formula	space group	functional	compression modulus [GPa]
Y3TaSe7	Cmcm	PBEsol	70